Calculated properties

With GGA-PBEsol, we obtain for the (100) surface plane of Ca$_3$Hf$_2$TaN$_6$ in C2/m (20.8 Å film) a calculated bandgap of 0.0 eV.
Calculations on the (11-20) surface of GdCuO2 in R-3m (3.6 Å film) with HSE yield a calculated bandgap of 3.5 eV.
With HSEsol, we obtain for the (010) surface plane of Sc$_6$SiSe$_3$S$_2$ in C2/m (5.6 Å film) a calculated bandgap of 0.0 eV.
Calculations on the (10-10) surface of ScPtNiGa in P63mc (10.8 Å film) with HSE yield a calculated bandgap of 0.0 eV.
Calculations on Bi$_2$SnO$_5$ in Cmc2$_1$ with HSE yield a calculated bandgap of 3.0 eV.
Calculations on KTlInF$_7$ in Amm2 with HSE yield a calculated bandgap of 4.6 eV.
With HSE, we obtain for the (001) surface plane of LaPd$_2$Au in Pmma (20.5 Å film) a calculated bandgap of 0.0 eV.
With HSE12, we obtain for InAlSe$_2$ in Pnma a calculated bandgap of 1.6 eV.
Calculations on HfPt$_2$Au in P4/mmm with HSE yield a calculated bandgap of 0.0 eV.
Calculations on SrMgSi$_4$ in P6/mmm with WC yield a calculated bandgap of 0.0 eV.
Calculations on the (001) surface of BaAgCrTe3 in P21/m (9.5 Å film) with HSE yield a calculated bandgap of 0.0 eV.
With HSE, we obtain for the (111) surface plane of MgGa$_3$ in Pm-3m (7.2 Å film) a calculated bandgap of 0.0 eV.
Calculations on MnAgCuAl in F-43m with AM05 yield a calculated bandgap of 0.0 eV.
Calculations on the (11-20) surface of KNaCu2Te2 in P-3m1 (11.0 Å film) with HSE yield a calculated bandgap of 2.1 eV.
Calculations on CuAuAgIn$_2$Sn in Pmm2 with HSE yield a calculated bandgap of 0.0 eV.
Calculations on Ti$_4$MoC$_4$ in I4/m with GGA-PBEsol yield a calculated bandgap of 0.0 eV.